Computed values

BeCd3TeS3 (Amm2, No. 38)
functional: DFT-r2SCAN
E_form: -0.7 eV/atom

Co2AuAl4 (Imm2, No. 44)
functional: OFR2
remark: doubtful: it includes the strain energy of another functional's geometry
E_form: -0.3 eV/atom

Ag6AsPS6 (R3, No. 146)
functional: PBEsol+D3(BJ)
remark: doubtful: it relaxed to a cell whose proportions differ from the given one's by over 8%
E_form: -0.2 eV/atom

Y3Hg4Al2 (C2/m, No. 12)
functional: DFT-HSE06
E_form: -0.6 eV/atom